Computed values

| formula | case | method | remark | ΔBE(N 1s) vs. gas-phase NH3 (reference N bonded to 3 H) [eV] |
|---|---|---|---|---|
| α-cristobalite SiO2(101) with 4.9 single silanols per nm² | N atom (in Cl2H2MoNO; bonded to 2 H and Mo; donating an H bond to O) of the adsorbed product of the step O-MoOCl3* + NH3 → O-MoOCl2(NH2)* + HCl (earlier: MoOCl4 binds at O-H and loses Cl as HCl), coverage 0.61 per nm² | HSE06 ΔSCF on r2SCAN+rVV10 geometries | not checked against measurements; the product may have lower forms; less sure, as electrons probably drifted into a level that the hole pulls down | -1.07 |